Computed values

Compound & Symmetry & System & measured & Theory & Remark & Result \\
\hline
monoclinic Ta2SiO7 & P2/c & - & - & r2SCAN+rVV10 & - & calculated VBM–CBM gap 3.5 eV \\
orthorhombic NbNi2As3 & Pmc21 & - & - & r2SCAN+rVV10 & - & average volume per atom 15 Å³/atom \\
hexagonal Mn3CoAl10 & P63/mmc & - & - & r2SCAN meta-GGA & - & shear modulus 79 GPa; E 190 GPa \\
orthorhombic trisilicon tetranitride (Si3N4) & Imma & - & Si3N4 (α, P31c): cohesive energy 3993.2 kJ/mol; Si3N4 (β, P63/m): density 3.187 g/cm³ (calculated from lattice constants) & r2SCAN meta-GGA & - & volumetric mass density 4.01 g cm⁻³; energy relative to the most stable decomposition products 209 meV per atom; cohesive energy of the solid 5.81 eV/atom \\
tetragonal Ti4Ta5Zn4Sn6Ge2 & P4/mbm & - & - & r2SCAN meta-GGA & the magnetic order is undecided & magnetic moment per atom 0.0 μB per atom \\
WSi2O7 & P42/mmc & - & - & r2SCAN+rVV10 & - & calculated smallest direct band-gap energy Eg,dir 2.81 eV \\
hexagonal Mo3Re2C4 & P63/mmc & - & - & r2SCAN meta-GGA & - & formation energy -0.1 eV/atom \\
orthorhombic Ca3HfO5 & Pbca & - & - & r2SCAN meta-GGA & - & magnetic moment per atom 0.0 μB per atom \\
monoclinic MgBeB4C4 & Cm & - & - & r2SCANh & - & formation energy -0.2 eV/atom \\
ScBeCF & P63mc & (0001) surface & - & r2SCAN meta-GGA & may be polar & γ_surf 1.0 J m-2 \\
monoclinic Sr3PdSb3 & C2/m & spin polarization neglected & - & r2SCAN meta-GGA & - & volumetric mass density 5.61 g cm⁻³; cohesive energy of the solid 3.47 eV/atom; DOS(EF) 0.312 per eV per atom \\
triclinic Li(CF4)3(PF6) & P-1 & - & - & r2SCAN+rVV10 & - & formation energy -2.3 eV/atom \\